DFT results

Cu(111) (clean surface), reaction [I]* + Hf(NMe2)4 → NMe2* + [I]Hf(NMe2)3 (Hf(NMe2)4 = tetrakis(dimethylamido)hafnium) at a full inhibitor layer of iodoethane (bound by EtI → C2H5* + I*; 2.7 per nm²), less one molecule per cell,, 1.48 nm² supercell, gas pressure 10 Pa
functional: transition-state theory on rev-vdW-DF2//r2SCAN+rVV10
remark: not checked against measurements; with estimated vibrations
log10(r_net / s⁻¹) per site at 150 °C, competing reactions neglected: -10.9
log10(r_net / s⁻¹) per site at 250 °C, competing reactions neglected: -9.8
log10(r_net / s⁻¹) per site at 350 °C, competing reactions neglected: -9.1

Ta(NH3)Cl3* → Ta(HCl)(NH2)Cl2* on the N-terminated ε-TaN(10-11) surface
functional: rev-vdW-DF2
transition-state N–H bond length for the bond being broken: 1.47 Å
d_TS(Cl-H), forming bond: 1.47 Å
rigid-slab imaginary frequency at the first-order saddle point, given as a positive number: 579 1/cm
net Bader charge of the adsorbate at the transition state: -0.12 e
zero-point vibrational energy correction to the forward reaction barrier: -0.21 eV